- CaSn2S5 (Pmmn), sheet, 1 layer: HSE06+D3(BJ) electron affinity 4.6 eV
- (110) HfWO4 surface (I4_1md), 9.6 Å film: r2SCAN+rVV10 electron affinity 4.3 eV